| Formula | Space group | System | Theory | Energy given off on taking up solid I [eV per I atom] | Mass of I taken up in step 1 relative to initial sample mass [%] |
|---|---|---|---|---|---|
| Co$_3$Cu$_2$Se$_4$ | P$\bar{4}$m2 | species: I | r2SCAN | 0.43 | 25.6 |